First-principles data

crystal, space group, case, method, result
Pd3Ni13, P-6m2, P = 2.5 GPa, MEAM (force field), volume 11.7 Å3/atom
HfTi2N2, Immm, -, DFT (r2SCAN), theoretical bandgap 0.00 eV
HfZrIr2Co2In2, P-4m2, -, MACE-MPA-0 (machine-learned potential), Hill shear modulus 47.83 GPa; Young's modulus (Voigt–Reuss–Hill average) 131.3 GPa; elastic tensor component C11 270.9 GPa; elastic tensor component C12 79.86 GPa; elastic tensor component C13 162.2 GPa; elastic tensor component C33 193.0 GPa
NbWSe4, Pm, -, vdW-DF, theoretical bandgap 0.00 eV